Calculated properties

Formula; Space group; Functional; Remark; Theoretical band gap [eV]; experimental value
K₂Mg₃SiP₄; Ibam; HSE06; -; 2.28; -
alpha-Dy₂S₃; -; r²SCAN; 4f levels left out; 0.93; band gap = 1.77 eV (orthorhombic)